First-principles data

compound & space group & theory & calculated Eg (direct) [eV] \\
\hline
GeSi2 & #12 & GGA-PBE & 1.082 \\